Calculated properties

According to PET-OMat-S (machine-learned potential), Mg4FeSTe4 in I-4 (remark: without LO-TO splitting) has a highest phonon wavenumber at q = 0 (without LO–TO splitting) of 302 cm-1.
According to PBEsol, BaBrLuTe₂ in P4/mmm (remark: without LO-TO splitting) has a highest phonon wavenumber at q = 0 (without LO–TO splitting) of 224 cm-1.
At the SevenNet-l3i5 (machine-learned potential) level, Al₂F₅Pd in P4/mmm (remark: without LO-TO splitting) shows a highest phonon wavenumber at q = 0 (without LO–TO splitting) of 490 cm-1.
According to LDA, AsCl₃ in R-3 (remark: without LO-TO splitting) has a highest phonon wavenumber at q = 0 (without LO–TO splitting) of 324 cm-1.
According to PET-OMat-S (machine-learned potential), BFe₆Hf₂ in Fm-3m (remark: without LO-TO splitting) has a highest phonon wavenumber at q = 0 (without LO–TO splitting) of 565 cm-1.
According to PET-OMat-S (machine-learned potential), Au2AlFeO4 in R-3m (remark: without LO-TO splitting) has a highest phonon wavenumber at q = 0 (without LO–TO splitting) of 696 cm-1.
At the PBEsol level, CO₆Si₂ in C2 (remark: without LO-TO splitting) shows a highest phonon wavenumber at q = 0 (without LO–TO splitting) of 1166 cm-1.
At the Stillinger-Weber (force field) level, Cd6ZnS2Se5 in R3m (remark: without LO-TO splitting) shows a highest phonon wavenumber at q = 0 (without LO–TO splitting) of 363 cm-1.
At the PBEsol level, Co₈Nb₂TaW in P3m1 (remark: without LO-TO splitting) shows a highest phonon wavenumber at q = 0 (without LO–TO splitting) of 387 cm-1.
According to PET-OMat-S (machine-learned potential), P₄Rb₄TiZr in I222 (remark: without LO-TO splitting) has a highest phonon wavenumber at q = 0 (without LO–TO splitting) of 369 cm-1.
According to PET-OMat-S (machine-learned potential), FeGaMn₂N in P4/mmm (remark: doubtful: it relaxed to a cell whose proportions differ from the given one's by over 8%; without LO-TO splitting) has a highest phonon wavenumber at q = 0 (without LO–TO splitting) of 573 cm-1.
At the r2SCAN level, AuGaHg₂Te₄ in I-4 (remark: without LO-TO splitting) shows a highest phonon wavenumber at q = 0 (without LO–TO splitting) of 198 cm-1.
According to MACE-MPA-0 (machine-learned potential), MnRu5Ga4 in P4/mmm (remark: without LO-TO splitting) has a highest phonon wavenumber at q = 0 (without LO–TO splitting) of 248 cm-1.
According to MACE-MPA-0 (machine-learned potential), PPd₅ in Cmme (remark: without LO-TO splitting) has a highest phonon wavenumber at q = 0 (without LO–TO splitting) of 245 cm-1.
According to LDA, LiCdBN2 in I-4m2 (remark: without LO-TO splitting) has a highest phonon wavenumber at q = 0 (without LO–TO splitting) of 1720 cm-1.
At the MACE-MPA-0 (machine-learned potential) level, Mo4CoGaS8 in F-43m (remark: without LO-TO splitting) shows a highest phonon wavenumber at q = 0 (without LO–TO splitting) of 505 cm-1.